HfTiInN [P-3m1] was studied in r²SCAN, where its avg. Bader charge (Hf) equals 1.41 e, its avg. Bader charge (Ti) equals 1.43 e, its avg. Bader charge (In) equals -0.86 e and its avg. Bader charge (N) equals -1.98 e.
Cs₂AsBr₅ [I4mm] was studied in r²SCAN+rVV10, where its avg. Bader charge (Cs) equals 0.85 e, its avg. Bader charge (As) equals 1.03 e and its avg. Bader charge (Br) equals -0.55 e.
Within r²SCAN, SrRhPdSnSb [P4/nmm] is found to have an avg. Bader charge (Sr) of 1.42 e, an avg. Bader charge (Rh) of -1.05 e, an avg. Bader charge (Pd) of -0.56 e, an avg. Bader charge (Sn) of 0.28 e and an avg. Bader charge (Sb) of -0.09 e.
WO₃ (tungsten trioxide) [Im-3] was studied in r²SCAN, where its avg. Bader charge (W) equals 3.25 e and its avg. Bader charge (O) equals -1.08 e.
Nb₄Te₁₇I₄ [C2/c] was studied in r²SCAN+rVV10, where its avg. Bader charge (Nb) equals 1.22 e, its avg. Bader charge (Te) equals -0.18 e and its avg. Bader charge (I) equals -0.44 e.
SnS₂ (tin disulfide) [Fd-3m] was studied in r²SCAN, where its avg. Bader charge (Sn) equals 1.69 e and its avg. Bader charge (S) equals -0.85 e.
Mg₂Te₂O₇ [Cm] was studied in r²SCAN, where its avg. Bader charge (Mg) equals 1.77 e, its avg. Bader charge (Te) equals 2.89 e and its avg. Bader charge (O) equals -1.33 e.
Within r²SCAN, Ti₄InN [Cmcm] is found to have an avg. Bader charge (Ti) of 0.88 e, an avg. Bader charge (In) of -1.49 e and an avg. Bader charge (N) of -2.01 e.
Within r²SCAN+U+rVV10, InCrBr₃ [P2₁/c] is found to have an avg. Bader charge (In) of 0.75 e, an avg. Bader charge (Cr) of 1.27 e and an avg. Bader charge (Br) of -0.67 e.
BiIn2Te4 [I4/m] was studied in r²SCAN+rVV10, where its avg. Bader charge (Bi) equals 0.63 e, its avg. Bader charge (In) equals 0.82 e and its avg. Bader charge (Te) equals -0.57 e.
ZnIn3Ga3Ge2 [P-62m] was studied in r²SCAN, where its avg. Bader charge (Zn) equals -0.19 e, its avg. Bader charge (In) equals 0.36 e, its avg. Bader charge (Ga) equals 0.06 e and its avg. Bader charge (Ge) equals -0.54 e.
BaPd₂As₂ [I4/mmm] was studied in r²SCAN, where its avg. Bader charge (Ba) equals 1.32 e, its avg. Bader charge (Pd) equals -0.31 e and its avg. Bader charge (As) equals -0.35 e.